Task: estimate the WC result for ScGeO (P4/nmm, #129).
Answer: mean density of states in a window of roughly ±0.2 eV centred on EF 0.197 states/eV per atom

Q: What does LDA give for the (10-10) MnNi3Ga2 surface (P-3m1, #164) (7.0 Å thin film) (remark: doubtful: it includes the strain energy of another functional's geometry)?
A: The specific surface energy is 2.12 J m⁻².

Task: estimate the r2SCAN result for Y5Sb3 (P6_3/mcm, #193).
Answer: mean density of states in a window of roughly ±0.4 eV centred on EF 0.719 states/eV per atom

Task: estimate the SCAN0 result for a neutral La vacancy (V_La) in La2ZnPtO6 (R-3, #148) (30-atom host supercell) (remark: doubtful: the moment doesn't fit the electron count, so bands are partly filled on this k-mesh).
Answer: calculated largest gap near EF 2.194 eV, calculated energy gap between occupied and unoccupied states 0.000 eV, total spin moment per cell 1.5 μ_B and largest single-site spin moment (m_max) 0.594 μ_B

Task: estimate the HSE06 result for the (111) surface of Ba2OsH6 (Fm-3m) (13.8 Å film).
Answer: VBM depth below vacuum 3.24 eV

Task: estimate the HSE06 result for the (311) β-Mg2Si surface (22.9 Å thin film).
Answer: calculated band gap 0.44 eV
As measured, bulk Mg2Si (antifluorite, Fm-3m) has a band gap of 0.77 eV (0 K).

Q: What does HSE06 give for Fe5Co (P-3m1)?
A: The magnetic moment per atom is 2.62 μB per atom.

Q: What does OFR2 give for a neutral In vacancy (V_In) (next to 10 In and 2 Sn) in In5Sn (R32, #155) (24-atom host supercell) (remark: doubtful)?
A: The mean density of states in a window of roughly ±0.4 eV centred on EF is 0.540 states/eV per atom.